1. tetragonal Nb8Ru [I4/mmm, no. 139]: r2SCAN formation energy from the elements -0.13 eV/atom
2. trigonal CoS2O6F2 [P-3, no. 147]: rVV10 (remark: doubtful) harmonic mean of the directional hole effective masses 8.254 m_0
3. monoclinic RhNi5Cu6 [P2/m, no. 10], (001) facet, 18.4 Å thick layer: PBEsol surface energy σ 1.99 J/m²
4. CuZnAs [F-43m], (110) surface, 8.1 Å film: r2SCAN surface energy σ 0.79 J/m²